DFT results

α-cristobalite SiO2(101) with 2.4 OSiMe3 and 2.4 OH per nm², Cl atom (bonded to Ta; Cl-Ta 2.26 Å) of intact adsorbed TaCl5, coverage 0.61 per nm² | r2SCAN ΔSCF on r2SCAN+rVV10 geometries (remark: not checked against measurements; one of several forms of this termination) | Cl 2p3/2 core-level binding energy shift ΔEB referenced to Cl in the 2.27 Å Cl–Ta bond of the free TaCl5 molecule: -1.58 eV | initial-state part of the Cl 2p3/2 shift (relative to Cl bonded to Ta in gaseous TaCl5, 2.27 Å from its heavy neighbour): -0.74 eV | final-state (screening) part of the Cl 2p3/2 shift (relative to Cl bonded to Ta in gaseous TaCl5, 2.27 Å from its heavy neighbour): -0.84 eV
clean Ir(111) surface, Cl atom (bonded to Al) of intact adsorbed AlCl3, coverage 0.98 per nm² | PBEsol ΔSCF on r2SCAN+rVV10 geometries (remark: not checked against measurements) | Cl 2p3/2 binding energy shift relative to Cl bonded to Al in gas-phase AlCl3 (work function of the adsorbate-free surface added): -2.63 eV
clean monoclinic HfO2(-111) surface, Cl atom (bonded to Si; Cl-Si 2.12 Å) of intact adsorbed SiCl4, coverage 0.76 per nm² | HSE06 ΔSCF on r2SCAN+rVV10 geometries (remark: not checked against measurements; at best metastable, as a reacted form is lower) | ΔBE(Cl 2p3/2) vs. Cl bonded to Si in SiCl4(g): -2.94 eV
bare Mo(110), Cl atom (bonded to Mo, and to 3 Mo of the surface) of intact adsorbed MoO2Cl2, coverage 0.89 per nm² | RPBE ΔSCF on r2SCAN+rVV10 geometries (remark: not checked against measurements; partly dissociated, with a bond stretched by over 18%; at best metastable, as a reacted form is lower) | Cl 2p3/2 binding energy shift relative to Cl bonded to Mo in gas-phase MoO2Cl2 (work function of the adsorbate-free surface added): -2.47 eV
clean Ru(0001) surface, Cl atom (in BCl2; bonded to B, and to Ru of the surface; one of 2 alike) of reacted BCl3 (split into BCl2 (on Ru) and Cl (on Ru)), coverage 0.99 per nm² | RPBE ΔSCF on r2SCAN+rVV10 geometries (remark: not checked against measurements; other products may be lower) | Cl 2p3/2 binding energy shift relative to Cl bonded to B in gas-phase BCl3 (work function of the adsorbate-free surface added): -2.77 eV
clean NiSi(010) (Pnma setting, b the shortest axis), Cl atom (in Cl3Ta; bonded to Ta) of reacted TaCl5 (split into Cl3Ta (on Ni and Si) and 2 × Cl (on Si)), coverage 0.89 per nm² | PBEsol ΔSCF on r2SCAN+rVV10 geometries (remark: not checked against measurements; the thin slab distorts; the surface is metastable, as it has a lower form; other products may be lower) | Cl 2p3/2 binding energy shift relative to the average over inequivalent Cl atoms bonded to Ta in gas-phase TaCl5, with the adsorbate-free surface's work function added: -2.42 eV
pristine p(2×2)-reconstructed Si(100) with buckled dimers, Cl atom (bonded to Si of the surface; one of 2 alike) of reacted SOCl2 (split into OS (on Si) and 2 × Cl (on Si)), coverage 0.85 per nm² | HSE06 ΔSCF on r2SCAN+rVV10 geometries (remark: not checked against measurements; other products may be lower) | ΔBE(Cl 2p3/2) vs. Cl bonded to S in SOCl2(g): -2.59 eV
bare (0001) surface of α-Al2O3, Cl atom (bonded to Hf, and to Al of the surface; Cl-Hf 2.56 Å, Cl-surface Al 2.29 Å) of intact adsorbed HfCl4, coverage 0.73 per nm² | HSE06 ΔSCF on r2SCAN+rVV10 geometries (remark: not checked against measurements; at best metastable, as a reacted form is lower) | ΔBE(Cl 2p3/2) vs. Cl bonded to Hf in HfCl4(g): -1.00 eV